Calculated properties

Fm-3m Rb2TeCl6(100) on P42/mnm SnO2(110) was studied in r2SCAN+rVV10 with HSE06 band edges, where its valence offset (film less substrate) equals 0.433 eV and its conduction offset (film less substrate) equals 0.655 eV.

TiAlN2 (space group P4/mmm, No. 123) was studied in r²SCAN, where its net magnetic moment equals 0.00 μB per atom.

Within r2SCAN+rVV10 with HSE06 band edges, a film of Pb(001) on ZrO2(−111) (baddeleyite structure) is found to have an electron barrier of 1.19 eV.

a fcc Co(111)/α-W(111) junction was studied in r2SCAN+rVV10, where its work of separation equals 5.20 J/m², its shortest distance across equals 2.60 Å and its contact potential equals 0.698 eV.

an orthorhombic CdP2(010)/polar orthorhombic ZrO2(100) junction, coincidence cell 2 was studied in r2SCAN+rVV10, where its work of separation equals 0.523 J/m², its shortest distance across equals 2.25 Å and its interface dipole equals 0.178 eV.

P4/nmm BiOCl(001) on Cmcm Sr2Ta2O7(010) was studied in r2SCAN+rVV10 with HSE06 band edges, where its valence offset (film less substrate) equals -0.530 eV and its conduction offset (film less substrate) equals -1.52 eV.

Within HSE06+SOC, the InAs/In0.375Ga0.625As heterojunction, strained to In0.81Al0.19As (001) is found to have an electron barrier from the first layer into the second of 0.109 eV, a hole barrier from the first layer into the second of -0.0930 eV, a computed first layer's gap of 0.313 eV and a computed second layer's gap of 0.329 eV.

single-layer phosphorene in contact with VTe2 was studied in r2SCAN+rVV10, where its unrelaxed work of separation equals 0.313 J/m², its spacing equals 3.57 Å, its work function of the contact equals 4.79 eV and its change of vacuum level on adding the sheet equals 0.100 eV.

Within r2SCAN with HSE06 band edges, Bi3Ni on amorphous HfO2 (remark: a learned potential made the glass; doubtful) is found to have a hole barrier of 3.43 eV.

The (411) surface plane of cubic pyrochlore Ti2Bi2O7 was studied in r²SCAN (remark: perhaps lowered by a distortion), where its surface energy equals 0.97 J/m².

I4/mmm In(101) on P4/mmm NbIr(101) was studied in r2SCAN+rVV10, where its work of separation equals 2.43 J/m², its shortest distance across equals 2.71 Å and its contact potential equals -0.395 eV.

rhombohedral Sb2Te3 (space group R-3m, No. 166) was studied in r²SCAN, where its energy given off on taking up solid Mg equals 1.90 eV per Mg atom and its mass that the first step takes up as Mg equals 11.6 %.

Fm-3m VN(100) on P-3m1 PtTe2(0001) was studied in r2SCAN+rVV10, where its work of separation equals 0.715 J/m², its shortest distance across equals 2.87 Å and its contact potential equals -0.800 eV.

cubic perovskite KMgH3(100) on top of normal spinel MgIn2S4(100) was studied in r2SCAN+rVV10 with HSE06 band edges, where its valence offset (film less substrate) equals 0.547 eV and its conduction offset (film less substrate) equals 1.44 eV.

Within r2SCAN+rVV10, a cubic NbN(100)/orthorhombic NiSi(111) junction is found to have a work of separation of 2.48 J/m², a shortest distance across of 1.90 Å and a contact potential of -1.43 eV.

Within r2SCAN+rVV10 with HSE06 band edges, tetragonal MnO2(110) on top of cubic GaSb(110) is found to have a valence offset (film less substrate) of -1.57 eV and a conduction offset (film less substrate) of -0.408 eV.

Within r2SCAN+rVV10, a monoclinic Cu6Sn5(001)/SiO2(101) (P4_32_12) junction is found to have a shortest distance across of 2.00 Å.

Au(111) on SrMoO4(112) (scheelite structure) was studied in r2SCAN+rVV10 with HSE06 band edges, where its electron barrier equals 1.96 eV.

a tetragonal TiAl3(112)/trigonal GaPO4(10-10) junction was studied in r2SCAN+rVV10 (remark: this method failed a lab check: work of separation), where its work of separation equals 1.16 J/m².

Within r2SCAN+rVV10 with HSE06 band edges, cubic BaZrO3(100) on top of TiO2(100) (P4_2/mnm) is found to have a valence offset (film less substrate) of 0.288 eV and a conduction offset (film less substrate) of 1.59 eV.

a cubic BaTe(100)/orthorhombic Bi2SiO5(100) junction was studied in r2SCAN+rVV10, where its shortest distance across equals 2.62 Å.

I4/m Ba2CaWO6(112) on F-43m InP(110) was studied in r2SCAN+rVV10 with HSE06 band edges, where its valence offset (film less substrate) equals -2.67 eV and its conduction offset (film less substrate) equals 0.195 eV.

a film of Ag(001) on AlF3(01−12) (rhombohedral trifluoride structure) was studied in r2SCAN+rVV10 with HSE06 band edges, where its electron barrier equals 1.97 eV.

a WSeS/PtTeS heterobilayer was studied in r2SCAN+rVV10 with HSE06 band edges, where its electron barrier from the lower sheet into the upper equals 1.19 eV.